Calculations on tetragonal (P42/nmc) Hf0.5Zr0.5O2 with Ca on 6.25% of the cation sites and compensating vacancies on 3.12% of the O sites (stress-free, one quasi-random Hf15Zr15Ca2O62 cell) with r2SCAN+rVV10 (remark: the tetragonal cell is distorted, and is tetragonal only on average) yield a mean Born dynamical charge of Ca of 2.54 e, a mean Born dynamical charge of Hf of 5.21 e, a mean Born dynamical charge of Zr of 5.32 e and a mean Born dynamical charge of O of -2.63 e. Calculations on t-HfO$_2$:Ca (P42/nmc) with 3.12% Ca on the cation sublattice and 1.56% charge-compensating V_O on the O sublattice (stress-free, one quasi-random Hf31CaO63 cell) with r2SCAN+rVV10 yield a mean Born dynamical charge of Ca of 2.54 e, a mean Born dynamical charge of Hf of 5.24 e and a mean Born dynamical charge of O of -2.62 e.